r2SCAN meta-GGA run on Rh5Sn3 [#55] finished: density = 11.31 g/cm³, energy above competing phases = 4 meV/atom, cohesive energy = 5.02 eV/atom, states at Fermi level = 0.69 per eV per atom
r2SCAN+rVV10 run on Ag2MgSiSe4 [Pc] finished: density = 4.90 g/cm³, energy above competing phases = 30 meV/atom, cohesive energy = 3.57 eV/atom
r2SCAN+rVV10 run on HfAl2Ge [#119] finished: density = 7.63 g/cm³, energy above competing phases = 66 meV/atom, cohesive energy = 4.92 eV/atom, states at Fermi level = 0.21 per eV per atom
r2SCAN meta-GGA run on honeycomb-ordered Na3Ni2SbO6 finished: density = 5.19 g/cm³, energy above competing phases = -45 meV/atom, cohesive energy = 4.33 eV/atom
r2SCAN meta-GGA run on RaGe7N10 [#7] finished: density = 5.78 g/cm³, energy above competing phases = 21 meV/atom, cohesive energy = 4.54 eV/atom
r2SCAN+rVV10 run on ZnAlSbTe [#25] finished: density = 4.94 g/cm³, energy above competing phases = 45 meV/atom, cohesive energy = 3.01 eV/atom
r2SCAN meta-GGA run on Ti5TaC6 [#12] finished: density = 6.61 g/cm³, energy above competing phases = -3 meV/atom, cohesive energy = 7.40 eV/atom, states at Fermi level = 0.18 per eV per atom
r2SCAN meta-GGA run on Co7Ge8TaTe8 [#1] finished: density = 8.19 g/cm³, cohesive energy = 3.82 eV/atom, states at Fermi level = 0.076 per eV per atom
r2SCAN meta-GGA run on NiRuGa2 [#123] finished: density = 9.73 g/cm³, energy above competing phases = 10 meV/atom, cohesive energy = 4.55 eV/atom, states at Fermi level = 0.34 per eV per atom
r2SCAN+rVV10 run on CuSn2As3 [#9] finished: density = 5.77 g/cm³, energy above competing phases = -27 meV/atom, cohesive energy = 3.47 eV/atom, states at Fermi level = 0.01 per eV per atom
r2SCAN+rVV10 run on MoSbOF9 [#14] finished: density = 3.96 g/cm³, energy above competing phases = -8 meV/atom, cohesive energy = 4.18 eV/atom
r2SCAN+rVV10 run on Cd3(BO3)2 [P-1] finished: density = 5.69 g/cm³, energy above competing phases = 9 meV/atom, cohesive energy = 5.01 eV/atom
r2SCAN+rVV10 run on Gd2GeBr2 [#164] finished: density = 6.16 g/cm³, energy above competing phases = -66 meV/atom, cohesive energy = 4.76 eV/atom
r2SCAN meta-GGA run on AuPb4 [Ccce] finished: density = 11.69 g/cm³, energy above competing phases = 9 meV/atom, cohesive energy = 2.99 eV/atom, states at Fermi level = 0.47 per eV per atom
r2SCAN meta-GGA run on Pt2Cu7 [Fmmm] finished: density = 12.43 g/cm³, energy above competing phases = 93 meV/atom, cohesive energy = 4.34 eV/atom, states at Fermi level = 0.37 per eV per atom
r2SCAN meta-GGA run on Pd2CdSi [#4] finished: density = 9.31 g/cm³, cohesive energy = 3.93 eV/atom, states at Fermi level = 0.224 per eV per atom
rev-vdW-DF2 run on ZrW2O8 [#164] finished: density = 5.36 g/cm³, energy above competing phases = 64 meV/atom; vs lab value: ZrW2O8 (P213): density 5.072 g/cm³
r2SCAN meta-GGA run on Sc2In4O9 [P-3c1] finished: density = 6.18 g/cm³, energy above competing phases = 41 meV/atom, cohesive energy = 5.36 eV/atom
r2SCAN+U+rVV10 run on Ca2ScTaO6 [P21/c] finished: density = 5.52 g/cm³
r2SCAN meta-GGA run on ScNiIn [#189] finished: density = 6.86 g/cm³, energy above competing phases = 14 meV/atom, cohesive energy = 4.21 eV/atom, states at Fermi level = 0.84 per eV per atom
r2SCAN meta-GGA run on Li7TaO6 [#146] finished: density = 4.21 g/cm³, energy above competing phases = 36 meV/atom, cohesive energy = 4.94 eV/atom
r2SCAN meta-GGA run on TmPdGa5 [#123] finished: density = 8.23 g/cm³, energy above competing phases = 14 meV/atom, states at Fermi level = 0.32 per eV per atom
r2SCAN meta-GGA run on Sr2Pd7 [R-3m] finished: density = 8.89 g/cm³, energy above competing phases = -2 meV/atom, cohesive energy = 4.07 eV/atom, states at Fermi level = 0.77 per eV per atom
r2SCAN meta-GGA run on HfTi4BN4 [#87] finished: density = 7.03 g/cm³, cohesive energy = 6.70 eV/atom, states at Fermi level = 0.346 per eV per atom
r2SCAN+rVV10 run on Ag3BiTe4 [#2] finished: density = 7.90 g/cm³, energy above competing phases = 38 meV/atom, cohesive energy = 2.83 eV/atom
r2SCAN+rVV10 run on BiAlTeCl4 [#82] finished: density = 3.93 g/cm³, energy above competing phases = 9 meV/atom, cohesive energy = 3.34 eV/atom
r2SCAN meta-GGA run on YIn3Se6 [R3] finished: density = 5.65 g/cm³, energy above competing phases = 68 meV/atom, cohesive energy = 3.65 eV/atom
r2SCAN meta-GGA run on MnNi5P [#123] finished: density = 7.93 g/cm³, energy above competing phases = 18 meV/atom, cohesive energy = 4.61 eV/atom, states at Fermi level = 0.48 per eV per atom
r2SCAN meta-GGA run on IrCuB [Fdd2] finished: density = 12.62 g/cm³, energy above competing phases = -40 meV/atom, cohesive energy = 5.95 eV/atom, states at Fermi level = 0.16 per eV per atom
r2SCAN meta-GGA run on ScZrCN [#160] finished: density = 5.45 g/cm³, energy above competing phases = 108 meV/atom, cohesive energy = 7.01 eV/atom, states at Fermi level = 0.08 per eV per atom
r2SCAN+rVV10 run on chalcopyrite MgGeP2 finished: density = 3.01 g/cm³, energy above competing phases = 11 meV/atom, cohesive energy = 3.63 eV/atom; vs lab value: MgGeP2 (sphalerite, F-43m): density 2.92 g/cm³ (298 K, X-ray)
r2SCANh run on PbZr7O8Se8 [#146], no spin finished: density = 6.49 g/cm³